Calculated properties

| Formula | Space group | System | Method | Remark | Result |
|---|---|---|---|---|---|
| LaNiO4 | P-1 | - | optB88-vdW | doubtful: it includes the strain energy of another functional's geometry | heat of formation -1.98 eV per atom |
| cubic RbKNaAuF₆ | F-43m, no. 216 | - | SevenNet-0 (machine-learned potential) | - | frequency of the lowest Γ-point optical mode (negative values denote imaginary frequencies) -114.3 1/cm |
| orthorhombic Zr₂FeAu | Pmc2₁, no. 26 | - | TASK | - | electronic density of states near the Fermi level (within about 0.2 eV) 0.836 states/eV per atom |
| ZnAl4As4Se | R3m | - | PBEsol | - | frequency of the lowest Γ-point optical mode (negative values denote imaginary frequencies) 44.86 1/cm; mean high-frequency relative permittivity 9.143; mean long-wavelength refractive index 3.024 |
| tetragonal TaIr₃Al₂ | P4/mmm, no. 123 | - | PET-OMAD-S (machine-learned potential) | - | cell volume per atom 14.1 Å3/atom |
| cubic Ga₄As₃Bi | P-43m, no. 215 | - | GFN1-xTB (tight binding) | - | cell volume per atom 27.3 Å3/atom |
| tetragonal Pt₆AlIn | P4/mmm, no. 123 | P4/mmm order with 67% unlike pairs | r2SCAN | - | electronic density of states near the Fermi level (within about 0.4 eV) 0.619 states/eV per atom; energy relative to the ordered Fm-3m structure -12.75 meV/atom |
| monoclinic Ag₂ZnSiO₄ | Pc, no. 7 | - | HSE06 | - | calculated Eg^dir 2.336 eV |
| hexagonal Cs₄K₂SbP | P-6m2, no. 187 | +1% uniaxial strain along [0001] | HSE06 | - | average transverse strain -0.213 % |
| Mn2PtPdNi2 | P4/mmm | - | MGGAC | - | net spin moment 1.68 μB/atom |
| orthorhombic TiWCu₂Rh₂ | Imm2, no. 44 | - | PBEsol | - | frequency of the lowest Γ-point optical mode (negative values denote imaginary frequencies) -90.87 1/cm |
| tetragonal MgHgGe₂P₄ | I-4, no. 82 | - | PBEsol | - | hole eff. mass (directional harmonic avg.) 0.229 mₑ; median energy of optical excitations 3.431 eV |
| tetragonal MnCdNi₂ | I4/mmm, no. 139 | on the lattice of MnCdAl2 | LDA | - | electronic density of states near the Fermi level (within about 0.4 eV) 0.666 states/eV per atom; maximum spin magnetic moment on a single atom 3.658 μB; magnetocrystalline anisotropy energy E_MCA (positive favors an easy axis) -0.073 meV/atom; magnetocrystalline anisotropy energy density (positive for an easy axis) -0.800 MJ/m³; orbital contribution to the magnetic moment of the most magnetic element 0.019 μB |
| monoclinic Ti₃V₂N₄ | C2/m, no. 12 | - | r2SCAN | - | cell volume per atom 10.0 Å3/atom |
| triclinic C₁₄H₁₂N₂Se₄ | P-1, no. 2 | at 2 GPa | r²SCAN+D3(BJ) | - | electron effective mass 0.82 mₑ |
| monoclinic LuTaS₄ | P2/c, no. 13 | - | rSCAN | - | hole eff. mass (directional harmonic avg.) 0.478 mₑ |